Computed values

[HSE06 hybrid DFT] Ti₄Co₇Ge₆ (Im3̄m), neutral Hᵢ defect, supercell size: 34 atoms, reference: pure elements (remark: doubtful: it includes the strain energy of another functional's geometry): defect formation enthalpy ΔH_f = 0.45 eV
[DFT (PBEsol)] Sn2Ge2SeTe3 (R3m), neutral Se-on-Sn antisite (3-fold site), 32-atom cell, from the pure elements: defect formation enthalpy ΔH_f = 1.53 eV
[r2SCAN meta-GGA] Pb₂CdSn₂S₅ (C2/m), neutral Sn_Pb defect, supercell size: 30 atoms, reference: pure elements (remark: doubtful: the cells may differ in a second way, such as a distortion that only some of them made, so their differences needn't come from the stated change): defect formation enthalpy ΔH_f = 0.49 eV
[r2SCAN meta-GGA] Ge (germanium) (P4₂/mnm), neutral Vac_Ge defect (site 2 of 2), supercell size: 48 atoms, reference: pure elements (remark: doubtful): defect formation enthalpy ΔH_f = 3.18 eV
[HSE06 hybrid DFT] SnGeSi8 (P1), neutral Si vacancy (site 2 of 8), 30-atom cell, from the pure elements (remark: doubtful: it includes the strain energy of another functional's geometry): defect formation enthalpy ΔH_f = 2.90 eV
[r2SCAN+rVV10] In5GaAs5Sb (Cm), neutral Li interstitial, 36-atom cell, from the pure elements (remark: doubtful: it includes the strain energy of another functional's geometry): defect formation enthalpy ΔH_f = -0.30 eV
[r2SCAN+SOC] Ba₂Pt₃CuGe₄ (P4̄m2), neutral Ge_Pt defect (5-fold site), supercell size: 30 atoms, reference: pure elements (remark: doubtful: it includes the strain energy of another functional's geometry): defect formation enthalpy ΔH_f = 0.91 eV
[HSE06 hybrid DFT] LaYRu₂Zn (Imm2), neutral Y_Zn defect, supercell size: 30 atoms, reference: pure elements (remark: doubtful: it includes the strain energy of another functional's geometry): defect formation enthalpy ΔH_f = 0.47 eV
[DFT (PBEsol)] WMoRu4Ir2 (Amm2), neutral Ru-on-Ir antisite, 32-atom cell, from the pure elements: defect formation enthalpy ΔH_f = 0.58 eV
[DFT (PBEsol)] ordered La₃In₀.₇₅Al₀.₂₅ (P4/mmm), neutral Vac_La defect (site 5 of 5), supercell size: 32 atoms, reference: pure elements: defect formation enthalpy ΔH_f = 1.52 eV
[HSE06 hybrid DFT] BaHfAs₂ (R3̄m), neutral Hf_Ba defect, supercell size: 28 atoms, reference: pure elements (remark: doubtful: it includes the strain energy of another functional's geometry): defect formation enthalpy ΔH_f = 2.25 eV
[MS-PBEl] Mg₂Si (dimagnesium silicide) (P6̄2m), neutral Vac_Si defect (site 1 of 2), supercell size: 54 atoms, chemical potential limit: Mg-rich (remark: doubtful: it includes the strain energy of another functional's geometry): defect formation enthalpy ΔH_f = 0.99 eV